Computed values

[r2SCAN + harmonic transition-state theory] a Ga dangling bond (backed by two As and one O) near the interface of Al2O3 on cation-terminated In0.5Ga0.5As(001), 0.5 Å into the In0.5Ga0.5As from interface 1, the upper cation-terminated (001) face of In0.5Ga0.5As against Al2O3, total charge 0, reaction: Ga-H → bare Ga + H on a nearby anion (remark: one path at one site in one model; only H's modes are counted; no tunnelling; not checked against measurements): hydrogen/deuterium rate ratio of the forward reaction at 125 °C = 2.0, hydrogen/deuterium rate ratio of the forward reaction at 400 °C = 1.7, kr,H/kr,D at 125 °C = 4.0, kr,H/kr,D at 400 °C = 2.4
[DLPNO-CCSD(T)/CBS//B3LYP-D4 plus ωB97M-V/SMD solvation] the aqueous oxidation of the Si-Ge bond of SiH2(GeH3)-GeH3 (a cluster model of SiGe) by H2O2, no further explicit waters, etchant at 1 mol/L, one-step oxidation (remark: this method missed its lab check; another saddle is lower in this method; ωB97M-V's barriers for Ge and SiGe are far above those from measured etch rates): activation free energy at 25 °C (largest rise from the reactants or any earlier minimum) = 173.7 kJ/mol, log₁₀(k_TST/s⁻¹) per bond (25 °C, [etchant] = 1 M) = -17.6